Computed values

r2SCAN+rVV10 predicts that a single nickel atom on the (100) face of platinum (remark: this method missed its lab check on metal adatoms) has an adsorption energy from the free atom (negative if bound) of -4.885 eV. DFT-PBEsol predicts that a single iron atom on the (100) face of palladium (remark: the same calculation in r2SCAN+rVV10 missed its lab check on metal adatoms) has an adsorption energy from the free atom (negative if bound) of -5.267 eV. DFT-PBEsol gives an isolated Mo adatom on Mo-doped Cu(111) (25% substitution in the first layer) (remark: the same calculation in r2SCAN+rVV10 missed its lab check on metal adatoms; functionals disagree on its spin; the added element's arrangement is assumed) an adsorption energy from the free atom (negative if bound) of -5.062 eV. r2SCAN+rVV10 gives a single antimony atom on the (111) face of aluminum (remark: not checked against measurements) an adsorption energy from the free atom (negative if bound) of -3.266 eV. RPBE predicts that a single tungsten adatom on silver (111) subjected to 1.5% in-plane biaxial compression (remark: the same calculation in r2SCAN+rVV10 missed its lab check on metal adatoms) has an adsorption energy from the free atom (negative if bound) of -1.791 eV. RPBE gives an isolated Mo adatom on Ta(110) with 25% Ge in the top layer (remark: the same calculation in r2SCAN+rVV10 missed its lab check on metal adatoms; a lower site may have been missed; the adatom is metastable, as it's lower once it enters or rearranges the surface; the clean slab's structure differs between functionals; the added element's arrangement is assumed) an adsorption energy from the free atom (negative if bound) of -4.772 eV. r2SCAN+rVV10 predicts that a single Co atom adsorbed on the Ti(0001) surface at a biaxial tensile strain of 1.5% (remark: this method missed its lab check on metal adatoms; the adatom is metastable, as it's lower once it enters or rearranges the surface; functionals disagree on its spin) has an adsorption energy from the free atom (negative if bound) of -4.097 eV. RPBE predicts that a single platinum atom on the (100) face of gold (remark: the same calculation in r2SCAN+rVV10 missed its lab check on metal adatoms) has an adsorption energy from the free atom (negative if bound) of -3.859 eV.